We ran r2SCAN meta-GGA on the hcp Ru(0001) / about 10 Å of melt-quenched W2B / hcp Ru(0001) junction (min. energy over 3 small samples, stack read from bottom to top, orientation relationship: close-packed rows parallel) (remark: a learned potential made the glass; the film has reacted with the leads) and found that its mean Bader charge of the interlayer's B atoms is -0.81 e and its mean Bader charge of the interlayer's W atoms is 0.48 e.
We ran r2SCAN meta-GGA on the bcc W(110)/B (12.3 atoms/nm²)/bcc W(110) interface (stacking from bottom to top, close-packed rows parallel) (remark: an idealized interface) and found that its mean Bader charge of the interlayer's B atoms is -0.90 e and its shortest B-W distance is 2.19 Å.
We ran r2SCAN meta-GGA on the Si-terminated fluorite CoSi2(111) / 8.2 B atoms per nm² / Si-terminated fluorite CoSi2(111) junction (listed from the bottom up, close-packed rows parallel, the two leads twinned) (remark: an idealized interface) and found that its mean Bader charge of the interlayer's B atoms is -0.13 e, its shortest B-Si distance is 2.48 Å and its shortest B-Co distance is 1.91 Å.